Calculated properties

Calculations on a C atom (in C6H18HfN3; bonded to 3 H and N; one of 6 alike) of the adsorbed product of the step O-H* + Hf(NMe2)4 → O-Hf(NMe2)3* + HNMe2 on hydroxyl-covered monoclinic HfO2(001) with a bridging OH density of 7.6 × 10¹⁴ cm⁻² (adsorbate coverage of 0.95 per nm²) with PBEsol ΔSCF on r²SCAN+rVV10 geometries (remark: not checked against measurements; the product may have lower forms) yield a core-level shift of C 1s, referenced to C bonded to 3 H and N in isolated Hf(NMe2)4, mean of 8 such atoms of -0.47 eV. Calculations on a C atom (in a molecule with no bond to the surface; bonded to 3 H and C; one of 2 alike) of intact adsorbed HNEt2 on α-cristobalite SiO2(101) surface with 4.9 single silanol groups per nm² (adsorbate coverage of 0.61 per nm²) with HSE06 ΔSCF on r²SCAN+rVV10 geometries (remark: not checked against measurements; at best metastable, as a reacted form is lower) yield a core-level C 1s binding-energy shift (relative to C bonded to 3 H and C in gaseous HNEt2) of -0.05 eV.